{"compound": "4H-SiC", "system": "Mn on C's site, 4H polytype, quasi-cubic (k) C site, charge +2, 3 unpaired electrons, Mn relaxed off the site, like an interstitial beside a vacancy, no free-carrier scattering, 1e20 defects/cm³, averaged over directions", "method": "PBEsol (partly with r²SCAN force constants) + T-matrix and Boltzmann transport", "remark": "the same calculation in r2SCAN missed its lab check on dopants that give free carriers; leaves out scattering by the defect's spin or reorientation; from a small supercell, whose images affect the defect strongly", "lattice thermal conductivity at 300 K (with only the defect's mass change) [W/(m K)]": 231}
{"compound": "bixbyite indium sesquioxide", "system": "C atom occupying an O lattice site", "method": "DD-RSH-CAM", "distance from the C atom to its nearest neighbour, O (charge +4) [Å]": 1.28, "displacement of the C atom from the lattice site (charge +4) [Å]": 2.06, "distance from the C atom to its nearest neighbour, O (charge +2) [Å]": 1.31, "displacement of the C atom from the lattice site (charge +2) [Å]": 0.98, "distance from the C atom to its nearest neighbour, In (charge -1) [Å]": 2.14, "displacement of the C atom from the lattice site (charge -1) [Å]": 0.14}
{"compound": "amorphous HfO2 film on a monolayer of WSe2", "system": "O atom (bonded to 4 Hf at 2.05 to 2.82 Å; 6.6 Å into the amorphous HfO2 from the interface) in a stack", "method": "r²SCAN ΔSCF on HSE06+D3(BJ) geometries", "remark": "atoms' shifts narrowly missed their lab check; one small model of the interface", "core-level O 1s binding-energy shift (relative to the mean line inside the amorphous HfO2) [eV]": 0.06}
{"compound": "gaseous Ru(CO)4(PMe3)", "system": "name: tetracarbonyl(trimethylphosphine)ruthenium", "method": "ωB97X-D3(BJ)", "Hirshfeld charge on the Ru atom [e]": 0.11, "least positive Hirshfeld charge on one carbonyl ligand [e]": -0.12, "most positive Hirshfeld charge on one carbonyl ligand [e]": -0.03, "Hirshfeld charge on the trimethylphosphine ligand [e]": 0.30}
{"compound": "Si dangling bond (backed by three Si) near the interface of HfO2/nitrided SiO2 on Si(001)", "system": "top interface SiO2/Si(001), no. 1, 1.1 Å on the Si side", "method": "HISS", "remark": "one site in one model; the same calculation in HSE06 failed its lab check", "effective correlation energy U (charge 0) [eV]": 0.49}
{"compound": "hydroxyl-covered (0001) face of alpha-Al2O3 bearing 15.3 bridged OH groups per square nanometre", "system": "C atom (in C10H14IrO4; bonded to 3 H and C; one of 4 alike) of the adsorbed product of the step O-H* + Ir(acac)3 → O-Ir(acac)2* + Hacac, adsorbed at an areal density of 0.73/nm²", "method": "r²SCAN ΔSCF on r²SCAN+rVV10 geometries", "remark": "its lab check passed, but had no case like this; the product may have lower forms", "core-level C 1s binding energy (from the vacuum level of the adsorbate-free surface, calibrated to one measured line) [eV]": 289.32}
{"compound": "adsorbed CH3CCHCCH2 on Al/Ni-terminated NiAl(110)", "method": "optB88-vdW//rev-vdW-DF2", "remark": "the same calculation in rev-vdW-DF2 missed its lab check", "formation energy (against CH4(g) and H2(g)) [eV]": 5.30}
{"compound": "pristine Ru(0001)", "system": "reaction Hf(NMe2)4 → C8H23HfN4* + H* (by C-H scission; Hf(NMe2)4 = tetrakis(dimethylamido)hafnium) at a full inhibitor layer of benzaldehyde (bound by benzaldehyde → C7H5O* + ½ H2; 2.5 per nm²), less one molecule per cell,, 10 Pa gas pressure, 1.57 nm² cell", "method": "transition-state theory on optB88-vdW//r²SCAN+rVV10", "remark": "not checked against measurements; with estimated vibrations", "Arrhenius activation energy of the reaction from the adsorbed state (250 °C) [eV]": 0.86, "log10 of the rate constant of the reaction from the adsorbed state in s⁻¹ (250 °C)": 4.8, "log10 of the reverse rate constant in s⁻¹ (250 °C)": 8.0, "log10 of the reaction probability per collision (250 °C)": -8.2}
{"compound": "cobalt metal (Co)", "space_group": "P63/mmc", "method": "PBEsol", "remark": "not checked against measurements", "bulk ballistic conductance per area at 300 K (along [1-100]) [×10¹⁵ S/m²]": 1.09}
{"compound": "tetragonal (P42/nmc) HfO2 with Al on 6.25% of the cation sites, Ce on 3.12% of the cation sites and compensating vacancies on 1.56% of the O sites", "system": "stress-free, one quasi-random Hf29Al2CeO63 cell", "method": "r²SCAN+rVV10", "remark": "not checked against measurements; the tetragonal cell is distorted, and is tetragonal only on average", "shortest edge of the pseudocubic cell [Å]": 5.052, "middle edge of the pseudocubic cell [Å]": 5.073, "longest edge of the pseudocubic cell [Å]": 5.186}
{"compound": "an isolated pair of neutral B and Ir atoms", "system": "lowest electronic state found, relative to the separate atoms", "method": "scalar-relativistic PBE0", "remark": "not checked against measurements", "interaction energy (0.5 Å apart) [eV]": 598.3, "interaction energy (0.6 Å apart) [eV]": 333.9}
{"compound": "F at the coherent interface of W(001) with TiN(001)", "system": "one solute atom per 0.80 nm², matched at 1:1 surface cells, rotated by 0°, TiN strained by 5.9% and 5.9%", "method": "PBEsol", "remark": "the same calculation in r2SCAN missed its lab check; an idealized interface, with no sites tried inside the TiN; a lower, rearranged form isn't counted", "Rice-Wang change in the work of separation per solute atom (negative if embrittling) (solute on the TiN fracture surface) [eV]": -4.60}